Calculated properties

Crystal	Symmetry	Case	Theory	Remark	Result	experimental value
InNaSe2	R-3m	-	perturbation theory (r2SCAN)	-	ε∞ (AMSET input) 6.5	-
ScIn2Cl5	Pnma	-	G0W0@r2SCAN	-	onset energy of fast electron-initiated impact ionization (G0W0) 7.78 eV; fast impact ionisation onset E_onset for holes (G₀W₀) 14.5 eV; G0W0 electron lifetime at 15 eV above the CBM 0.81 fs; calculated G0W0 band gap used for the impact ionization rates 5.15 eV	-
YGe3	Cmcm	(101)-oriented surface	PBEsol	-	work function φ 3.8 eV	-
zircon (ZrSiO4)	-	-	r2SCANh	-	static εr 12	static permittivity = 12 (zircon, ceramic, approximate value)
Ti2ZnN	Cmcm	-	r2SCAN+DMFT at 600 K with no U on the anions, paramagnetic, from the conductivity under 0.5 eV	-	ħω_p (DMFT, σ(ω) integrated from 0 to 0.5 eV) 3.65 eV	-
La3Ca2N4	C2/m	-	LDA	-	atomic volume 19 Å3/atom	-
Be2CdSe3	Cmc21	temperature: 900, bands: hse06, doping: 20	Boltzmann transport at a constant relaxation time (r2SCAN's bands fitted to HSE06's, with spin-orbit coupling)	-	Seebeck coefficient at 900 K and a hole concentration of 10²⁰ cm⁻³ in the constant relaxation time approximation 250 μV/K; conductivity effective mass at a hole concentration of 10²⁰ cm⁻³ and 900 K 0.89 m0; Fermi surface complexity factor at 900 K for a hole concentration of 10²⁰ cm⁻³ 1.3; power factor S²σ at optimal hole doping at 900 K for a relaxation time of 10 fs 26.4 μW/(cm K²); peak thermoelectric power factor (PF) for holes along the most favourable axis at 900 K with a constant relaxation time of 10 fs 31.0 μW/(cm K²); thermoelectric power factor (PF) anisotropy ratio, best/worst axis, with hole doping optimised for the best axis (T = 900 K) 1.4	-
RhNb2	P42/mnm	-	r2SCAN	-	shear elastic modulus 87 GPa; E 232 GPa	-
Ca3TeSe2	Immm	(001)-oriented surface	r2SCAN+rVV10	-	E_vac − E_VBM 4.7 eV	-
Zn4MgSe5	P3m1	-	Boltzmann equation in r2SCAN	-	lattice thermal conductivity anisotropy ratio κ_max/κ_min at room temperature (BTE, r2SCAN) 1.55; r2SCAN BTE phonon thermal conductivity κph in the direction of poorest heat conduction at room temperature 8.79 W/(m·K); average relative linewidth ⟨Γ/ω⟩ at room temperature from the r2SCAN phonon Boltzmann equation 0.80 %; isotropic average of the lattice thermal conductivity tensor at room temperature (Boltzmann transport, r2SCAN meta-GGA) 12.01 W/(m·K); average lattice thermal conductivity at room temperature for a grain size of 20 nm (r2SCAN) 3.17 W/(m·K)	-
GaTa3C	Pm-3m	-	r2SCAN, intrinsic part, bands filled at 300 K	without its moments	intrinsic spin Hall conductivity calculated with r²SCAN -1235 ħ/e S/cm; r2SCAN spin Hall conductivity with spin polarization parallel to the spin current 0 ħ/e S/cm	-
Hg3SeS2	C2	-	HSEsol	-	magnetic moment 0.0 μ_B/atom	-
TiPb2O4	Pnma	-	HSE06	-	calculated Eg 3.5 eV	-
Pd4Au	I4/m	start: r²SCAN	G0W0@r2SCAN	-	G0W0 electron lifetime at 2 eV 6.9 fs; electron IMFP at 2 eV (G0W0) 8.9 nm; inelastic lifetime τ of 2 eV holes in the G0W0 approximation 1.6 fs; hot-hole inelastic mean free path λh at 2 eV from one-shot GW 0.5 nm; electron IMFP at 5 eV (G0W0) 2.8 nm	-
SnGa4O7	Pmn21	-	HSE06	-	a-axis lattice thermal conductivity at room temperature (BTE, HSE06) 3.79 W/(m·K); lattice thermal conductivity κb at room temperature from HSE06 BTE calculations 4.33 W/(m·K); κL along c at room temperature (HSE06, phonon BTE) 4.43 W/(m·K); κ-weighted median phonon MFP (HSE06, BTE, 300 K) 58.3 nm; average isotopically pure lattice thermal conductivity at room temperature (BTE, HSE06) 4.22 W/(m·K); proportion of heat-carrying phonon scattering due to 4-phonon interactions at room temperature (Peierls-Boltzmann equation, HSE06 hybrid functional) 18.9 %	-
Al2Cu2TeSe3	C2	-	TASK	-	calculated Eg 2.1 eV	-
Sn3Zr5B	P63/mcm	(10-10)-oriented surface	r2SCAN	-	work function φ 4.3 eV	-
SnCd6O8	Fm-3m	-	r2SCAN	-	calculated Eg (direct) 0.55 eV	-
CoHf2N2	I4/mmm	-	r2SCAN	-	compression modulus 257 GPa	-
Mo3Os2C	P4132	-	r2SCAN	-	compression modulus 333 GPa	-
Hf2(CN2)N2	P-3m1	(01-11) surface	r2SCAN	-	E_surf 1.0 J/m^2	-
Co2ZrHf2Si3	Cmcm	-	r2SCAN	-	max. atomic moment 0.71 μ_B; magnetisation μ0M 0.14 T; abs(P(EF)) 34 %; energy of the lowest non-ferromagnetic order relative to the ferromagnetic state 5 meV per magnetic atom	-
AuSiP	R3m	-	r2SCAN+rVV10	-	calculated Eg 1.1 eV	-
CuSc3Ge3	C2/m	(113)-oriented surface	r2SCAN	-	E_surf 1.3 J/m^2	-